Calculated properties

Calculations on Mo$_3$Ni$_2$N [No. 213] with LDA (remark: doubtful: the average over energy may be far from the value at the Fermi level itself, and can even change the other way) yield a density of states within about 0.4 eV of the Fermi level of 0.646 states/eV per atom.

As measured, ZnV2O4 (Fd-3m) has an ordered moment of 0.8 μB (for V). Calculations on ZnV$_2$O$_4$ [No. 160] with GGA-PBEsol yield a density of states within about 0.4 eV of the Fermi level of 0.523 states/eV per atom, a spin polarisation near the Fermi level of 84.10 % and a largest spin moment on one atom of 1.593 μB.

Calculations on neutral antisite Sn on the Ge sublattice (site 2 of 4) in SnSi$_5$C$_2$Ge$_4$ [No. 1] (24-atom cell) with v2-sregTM (remark: doubtful: the cells may differ in a second way, such as a distortion that only some of them made, so their differences needn't come from the stated change) yield a density of states within about 0.4 eV of the Fermi level of 0.203 states/eV per atom.

Calculations on ordered Hf$_{0.6}$Ti$_{0.4}$C [No. 71] with HSE06 yield a density of states within about 0.4 eV of the Fermi level of 0.102 states/eV per atom.

With r²SCAN, we obtain for FePt$_2$Ni [No. 12] a density of states within about 0.4 eV of the Fermi level of 0.640 states/eV per atom, a spin polarisation near the Fermi level of -56.21 %, a shear modulus (Hill average) of 103.7 GPa, a Young's modulus (Hill average) of 270.7 GPa, a largest spin moment on one atom of 3.503 μB and a Poisson's ratio (Hill average) of 0.305.

Calculations on a neutral Ru vacancy (next to 7 Al, 1 P and 6 Ru) in Ru6Al5P [Immm] (24-atom cell) with HSE06 yield a density of states within about 0.4 eV of the Fermi level of 0.259 states/eV per atom.

With LDA, we obtain for a Zr dopant on a Sc site in ScCu$_2$O$_4$ [No. 15] (1 in 4) (remark: doubtful: the cells may differ in a second way, such as a distortion that only some of them made, so their differences needn't come from the stated change) a density of states within about 0.4 eV of the Fermi level of 0.527 states/eV per atom.

Calculations on ZrAl$_2$Si [No. 139] with rSCAN yield a density of states within about 0.4 eV of the Fermi level of 0.344 states/eV per atom.

Calculations on Sb substituting for Nb (site 2 of 3) in Nb3WSeTe7 [Cm] (1 in 9) with BEEF-vdW yield a density of states within about 0.4 eV of the Fermi level of 0.631 states/eV per atom.

Calculations on Ga2Al4N3As3 [P3m1] with vdW-DF3-opt1 yield a density of states within about 0.4 eV of the Fermi level of 0.090 states/eV per atom.

Calculations on a neutral missing Mo atom (next to 12 Fe, 3 Mo and 1 Sc) in ScMo$_3$Fe$_8$ [No. 156] (36-atom cell) with GGA-PBEsol (remark: doubtful) yield a density of states within about 0.4 eV of the Fermi level of 1.317 states/eV per atom, a spin polarisation near the Fermi level of -3.09 %, a net spin moment of the cell of 13.92 μB and a largest spin moment on one atom of 1.286 μB.

With HSE06, we obtain for Zr$_{10}$Ga$_3$Sb$_3$ [No. 189] a density of states within about 0.4 eV of the Fermi level of 0.432 states/eV per atom.